PBEsol + spin-orbit coupling run on HfCuSi2 (P4/nmm) finished: plasma energy = 4.4 eV, root mean square Fermi speed = 0.55 ×10⁶ m/s, states of both spins at Fermi level = 0.36 per eV per atom, electron phonon coupling lambda = 0.35, transport electron phonon coupling = 0.36, phonon energy below which half of the transport coupling lies = 22 meV
r2SCAN+U run on Fe3OF5 (C2/m) finished: rms displacement along one axis at 298 K (Fe) = 0.079 Å, rms displacement along one axis at 298 K (O) = 0.092 Å, rms displacement along one axis at 298 K (F) = 0.103 Å
r2SCAN + spin-orbit coupling run on ZnGa2Te4 (P-42m), hole-type charge carriers (remark: The undoped crystal's own electrons and holes change the coefficient by 10 μV/K or more up to 10¹⁸ per cm³ at 900 K, and the second set's often at heavier doping and lower temperature too. Those values hang on the gap, and on giving electrons and holes the same relaxation time. r2SCAN usually makes a gap too narrow. HSE06 gives these bands a gap of 1.08 eV) finished: Seebeck coefficient at 900 K (doping 1e+18 per cm³) = 242 μV/K, Seebeck coefficient at 900 K (doping 1e+19 per cm³) = 450 μV/K, Seebeck coefficient at 900 K (doping 1e+20 per cm³) = 268 μV/K, Seebeck coefficient at 900 K (doping 1e+21 per cm³) = 117 μV/K
r2SCAN+rVV10 run on In2Se3 (Imm2) finished: rms displacement along one axis at 0 K (In) = 0.044 Å, rms displacement along one axis at 0 K (Se) = 0.048 Å
HSE06 + spin-orbit coupling run on ZnC2O4N4H6 (Pc), n-type carriers finished: Seebeck coefficient at 600 K (doping 1e+18 per cm³) = -671 μV/K, Seebeck coefficient at 600 K (doping 1e+19 per cm³) = -473 μV/K, Seebeck coefficient at 600 K (doping 1e+20 per cm³) = -276 μV/K, Seebeck coefficient at 600 K (doping 1e+21 per cm³) = -99 μV/K
HSE06 + spin-orbit coupling run on BeSnP2 (I-42d) finished: undoped Seebeck coefficient with scattering by density of states (900 K) = -28 μV/K
r²SCAN run on Ba3Hf2ZrO9 (P-3m1), at 300 K finished: lattice thermal conductivity within one 100 nm grain (a) = 4.7 W/(m K), lattice thermal conductivity within one 100 nm grain (b) = 4.7 W/(m K), lattice thermal conductivity within one 100 nm grain (c) = 4.5 W/(m K)
r²SCAN run on Mg2MnN2 (C2/m) finished: rms displacement at 298 K (N, a) = 0.074 Å, rms displacement at 298 K (N, b) = 0.072 Å, rms displacement at 298 K (N, c) = 0.075 Å